Calculated properties

DFT-r2SCAN predicts that F1 La1 O3 Si1 [P6̄2c] has an incompressibility of 113 GPa.
DFT-r2SCAN gives SrAs2O6 [P-31m] an incompressibility of 126 GPa.
DFT-r2SCAN predicts that Bi1 Nb5 [Cmmm] has an incompressibility of 165 GPa.
DFT-r2SCAN gives Mn1 Ru1 Si1 Ta1 [F4̄3m] an incompressibility of 274 GPa.
DFT-r2SCAN gives Gd1 Ge2 Pd2 [I4/mmm] an incompressibility of 122 GPa.
DFT-r2SCAN gives Fe4 Sb12 Sn1 [Im3̄] an incompressibility of 72 GPa.
r2SCAN+rVV10 predicts that La4 P1 Se2 Si1 [P2/m] has an incompressibility of 70 GPa.
DFT-r2SCAN predicts that Ba2 Ir1 O6 Zr1 [Fm3̄m] has an incompressibility of 179 GPa.